{"compound": "FeTiTaO6", "space_group": "Fdd2, no. 43", "method": "r2SCAN+U", "calculated energy band gap [eV]": 2.79}
{"compound": "BaThS4", "space_group": "P2_1, no. 4", "method": "rev-vdW-DF2", "volume per atom [A^3/atom]": 24.3}
{"compound": "ordered Hf0.25Zr0.75O2", "space_group": "I-42m, no. 121", "method": "DFT (r2SCAN)", "ΔH_f [eV per atom]": -3.73}
{"compound": "BiIn2O3F3", "space_group": "P2_1/c, no. 14", "method": "r2SCAN+rVV10", "density [g/cc]": 7.58, "E_compound − E_competing phases [meV per atom]": 33, "crystal binding energy relative to isolated atoms [eV per atom]": 4.33}
{"compound": "Li13W15N28", "space_group": "R3, no. 146", "system": "neutral nitrogen vacancy defect (Vac_N), N-rich", "method": "DFT (r2SCAN)", "energy of formation [eV]": 0.43}
{"compound": "Sr2NiO4", "space_group": "I4/mmm, no. 139", "system": "neutral oxygen vacancy defect (Vac_O)", "method": "DFT (r2SCAN)", "vacancy-induced Δμ_tot [Bohr magnetons]": -1.6}
{"compound": "Mg3Si4H4Br6", "space_group": "P-3m1", "method": "DFT (r2SCAN)", "modulus of rigidity (G) [GPa]": 11, "Young's modulus E [GPa]": 26}
{"compound": "MgAl4As4S", "space_group": "R3m", "method": "DFT (r2SCAN)", "ΔH_f [eV per atom]": -0.81}